Within r2SCAN+D4, pilsenite (Bi4Te3) (space group R-3m) is found to have a magnetic moment per atom of 0.00 μ_B/atom.

AlCs2OHF5 (space group C2/m) was studied in r2SCAN+rVV10, where its bulk modulus B equals 34 GPa.

Within derived from perturbation theory for the dielectric response (r2SCAN), PbGeTe2 (space group R3m) is found to have a maximum refractive index n over all polarization directions of 5.49 and a ⟨Z*⟩(Ge) of 5.49 e.

Within r²SCAN, CaMnPH (space group P4/nmm) is found to have a modulus of rigidity (G) of 42 GPa and a Young's modulus of 100 GPa.

Within r2SCAN+rVV10, ordered CdSb0.75As0.25 (space group Pc) is found to have a bulk modulus B of 52 GPa.

silicon dicarbodiimide (space group Pn-3m) was studied in the Bethe-Salpeter equation for an X-ray absorption spectrum (on r2SCAN's bands), where its Bethe–Salpeter C 1s photoabsorption cross section at the lowest-energy peak equals 14.4 Mb.

Within r²SCAN, lanthanum aluminum iodide (La2AlI3) (space group P4/nmm) (remark: the magnetic order is undecided) is found to have a magnetic moment per atom of 0.11 μ_B/atom.

KBaCuO3 (space group Pbca) was studied in r2SCAN+U, where its cell volume per atom equals 18.1 Å³ per atom.

lithium rhodium arsenide (Li2Rh3As) (space group R-3m) was studied in r²SCAN, where its theoretical density equals 7.22 g cm⁻³, its energy relative to competing phases equals 160 meV per atom, its atomisation energy per atom equals 4.03 eV atom⁻¹ and its density of states at the Fermi energy equals 0.60 per eV per atom.

ScBC (space group P63/mmc) was studied in r²SCAN, where its bulk modulus B equals 231 GPa.

Within r²SCAN, ordered Ba0.5Ca0.5Si2 (space group I-4m2) is found to have a calculated energy band gap of 0.00 eV.

Within r2SCAN+rVV10, magnesium mercury tin arsenide (MgHgSn2As4) (space group I-4) is found to have a modulus of rigidity (G) of 25 GPa and a Young's modulus of 64 GPa.